crystal, space group, functional, remark, formation energy referenced to the I4̄ phases of AlAsO₄ and AlPO₄ [meV per atom]
Al₄As₃PO₁₆, "I4̄, No. 82", PBE, doubtful: it includes the strain energy of another functional's geometry, 1.954
Al₂AsPO₈, "I4̄, No. 82", PBE+D3(BJ), doubtful: it includes the strain energy of another functional's geometry, 1.251